gallium nitride (GaN), Vac_N-Vac_Ga, charge +1, spin 1/2, about C1 symmetry, nucleus: Ga with 4 N at 1.93 to 1.96 Å, 1.93 Å from the atom with the most spin / DD-PBE0 on HSE06 geometries / C_Q(⁶⁹Ga) 14.2 MHz / N↑ − N↓ in the atom's Voronoi cell -0.005 electrons